Simulation summary

Q: What does DFT (PBEsol) give for the band of the bend of OH bonded to Si (mixed with the Si-O stretch of OH bonded to Si; bend of CH bonded to two C and Hf; one mode per cell) at the reacting site after the step O-H* + HfCp2Me2 → O-Hf(C5H5)2Me* + CH4 on α-cristobalite SiO2(101) with a single-silanol density of 4.9 nm⁻² (1.6 nm² supercell) (remark: not checked against measurements; the product may have lower forms)?
A: The infrared intensity (per cell, field normal to the surface) is 77 km/mol.

Task: estimate the DFT (PBEsol) result for the band of the antisymmetric C-H stretch of CH3 bonded to N (the highest in wavenumber of 3 such; 9 modes per cell) at the reacting site after the step Hf(NMe2)4 → Hf(NMe2)3* + NMe2* on Ru(0001), with a quarter layer of O in hcp hollows (2×2) (1.0 nm² cell) (remark: not checked against measurements; the product may have lower forms).
Answer: infrared intensity (per cell, field normal to the surface) 9.3 km/mol